A neutral Au antisite on the Zn site in Mg3Au2Zn2 [Cmmm] (28-atom supercell) was studied in AM05 (remark: doubtful), where its density of states within about 0.4 eV of the Fermi level equals 0.272 states/eV per atom.